[PBEsol+DMFT at 600 K] FeAlO3 in R-3: magnetic ions' share of the states at the poorer edge of that gap = 48 %
[PBEsol+DMFT at 600 K] Mg2Mn3O8 in C2/m: magnetic ions' share of the states at the poorer edge of that gap = 61 %
[PBEsol+DMFT at 600 K] cobalt orthosilicate (Co2SiO4) in Imma: magnetic ions' share of the states at the poorer edge of that gap = 89 %
[PBEsol+DMFT at 600 K] Mg3MnO4 in I4/mmm: magnetic ions' share of the states at the poorer edge of that gap = 0.00 %
[r2SCAN+DMFT at 600 K] bunsenite (nickel oxide), double counting: following, bands: r2scan, kelvin: 600: magnetic ions' share of the states at the poorer edge of that gap = 0.00 %
[PBEsol+DMFT at 600 K] alpha-ferric oxide in R-3c, double counting: following, bands: pbesol, kelvin: 600: magnetic ions' share of the states at the poorer edge of that gap = 49 %
[PBEsol+DMFT at 600 K] Mn4OF6 in P4_2/nmc: magnetic ions' share of the states at the poorer edge of that gap = 0.00 %
[PBEsol+DMFT at 600 K] ZnMn11O16 in C222: magnetic ions' share of the states at the poorer edge of that gap = 61 %